## amorphous SiO2 surface at a coverage of 4.1 OH per nm², C atom (in CH4Si; bonded to 3 H and Si) of the adsorbed product of the step O-H* + O-SiH2Me* → (O)2SiHMe* + H2 (earlier: SiH3Me binds at O-H and loses H as H2), coverage 0.69 × 10¹⁴ cm⁻²
HSE06 ΔSCF on r2SCAN+rVV10 geometries results
remark: not checked against measurements; one small patch, and a learned potential made the glass; the surface is metastable, as it has a lower form; the product may have lower forms
core-level C 1s binding-energy shift (relative to C bonded to 3 H and Si in gaseous SiH3Me): -0.07 eV